First-principles data

CuVCl4 (I-4)
functional: PBE
formation energy: -1.0 eV/atom

Li2MgSi (#215)
functional: HSE06
formation energy: -0.3 eV/atom

NaHg (#194)
functional: r2SCAN
formation energy: -0.2 eV/atom
experiment: NaHg (Cmcm): formation enthalpy = -43 kJ/mol, or -0.223 eV/atom (298 K)

ThCo3Cu2 (#38)
functional: r2SCAN
formation energy: -0.1 eV/atom

KVO3 (#12)
functional: r2SCAN
formation energy: -2.5 eV/atom
experiment: KVO3 (orthorhombic, Pbcm): formation enthalpy = -1170 kJ/mol

Cs2KPd3Tl4 (R3m)
functional: r2SCAN
formation energy: -0.2 eV/atom

Tm5Re2O12 (#12)
functional: PBE
formation energy: -3.0 eV/atom

Ag2S (#166)
functional: r2SCAN+D4
formation energy: -0.1 eV/atom
experiment: Ag2S (P21/c): formation enthalpy = -32.6 kJ/mol

ZnFeSi2O6 (C2/c)
functional: r2SCAN+U
formation energy: -2.5 eV/atom

half-Heusler HfIrBi (F-43m)
functional: PBE
formation energy: -0.6 eV/atom

Zr2N2Te (#194)
functional: r2SCAN+rVV10
formation energy: -1.7 eV/atom

K3Co2F7 (I4/mmm)
functional: r2SCAN
formation energy: -2.7 eV/atom

Sr3WN4 (#114)
functional: PBE
formation energy: -0.8 eV/atom

O'3-NaNiO2
functional: r2SCAN+U+rVV10
formation energy: -1.4 eV/atom

TiNi2Cu (#59)
functional: r2SCAN
formation energy: -0.3 eV/atom

BaSbAs (Cmcm)
functional: r2SCAN+rVV10
formation energy: -0.9 eV/atom

Fe3RhO6 (Pna21)
functional: r2SCAN
formation energy: -1.5 eV/atom

Ag2MnO2 (#166)
functional: r2SCAN+rVV10
formation energy: -1.2 eV/atom

ThFe4P12 (Im-3)
functional: PBE
formation energy: -0.7 eV/atom

Ti9N (#12)
functional: r2SCAN
formation energy: -0.4 eV/atom

NaRh6Si4 (P-6m2)
functional: r2SCAN
formation energy: -0.8 eV/atom

LiCuO2 (#63)
functional: r2SCAN+rVV10
formation energy: -1.2 eV/atom

FeO (#70)
functional: r2SCAN+U
formation energy: -1.3 eV/atom
experiment: FeO (wüstite, Fm-3m): formation enthalpy = -272 kJ/mol (298.15 K, actual composition about Fe0.95O)

Rb4Ni3PtF12 (#123)
functional: r2SCAN+U
formation energy: -2.4 eV/atom